DFT results

SnS-structured monolayer GeS, at +2% strain along the zigzag axis with the other axis held, in a form with no polar shift, on the polar form's lattice; HSE06 on r2SCAN+rVV10 geometries (remark: not checked against measurements); relative energy E$_{rel}$ with the polar configuration as reference: 795.37 meV per 4-atom cell
SnS-structured monolayer GeSe, at +4% strain along the zigzag axis with the other axis held, in a form with the polar displacement turned along the zigzag axis, on the polar form's lattice; r2SCAN (remark: not checked against measurements); relative energy E$_{rel}$ with the polar configuration as reference: 633.82 meV per 4-atom cell
ML SnS (SnS structure), at +4% strain along the armchair axis with the other axis held, in a form with the cell's two metals shifted opposite ways, on the polar form's lattice; PBEsol (remark: not checked against measurements); relative energy E$_{rel}$ with the polar configuration as reference: 32.49 meV per 4-atom cell
SnS-structured monolayer SnSe, at -2% strain along the zigzag axis with the other axis held, in a form with no polar shift, on the polar form's lattice; HSE06 on r2SCAN+rVV10 geometries (remark: not checked against measurements); relative energy E$_{rel}$ with the polar configuration as reference: 64.75 meV per 4-atom cell